formula; system; functional; remark; Hf 4f7/2 binding energy (referenced to the vacuum level of the adsorbate-free surface, calibrated to one measured line) [eV]
clean (001)-oriented monoclinic HfO2 surface; "surface Hf atom (bonded to 4 O, and to 2 O of the adsorbate; 0.9 Å below the adsorbate-free surface's top heavy atom) beside intact adsorbed RuO4, adsorbate coverage of 0.95 per nm²"; r²SCAN ΔSCF on r²SCAN+rVV10 geometries; "its lab check passed, but had no case like this; the surface is metastable, as it has a lower form; its calibration, in a metal, may not carry over; a bond of the surface opens; less sure for a transition metal in a compound"; 22.04